Crystal & Symmetry & System & Theory & Result & measured \\
\hline
FeCo & C2/m & on the lattice of RuCo & GGA-PBE & DOS within ~0.2 eV of E$_F$ 0.843 states/eV per atom; average Fermi velocity 3.329 10⁵ m/s; spin polarization ratio near the Fermi energy -65.27 %; maximum local spin moment 2.717 μB & unstrained Fe0.5Co0.5 (alloy): ordered moment 2.9 μB (for Fe, neutron diffraction) \\
tetragonal Li$_3$BN$_2$ & I4$_1$/amd, no. 141 & - & GGA-PBEsol & enthalpy of formation -0.90 eV atom⁻¹ & Li3BN2 (phase not stated): formation enthalpy -534.5 kJ/mol (298 K, oxide melt solution calorimetry) \\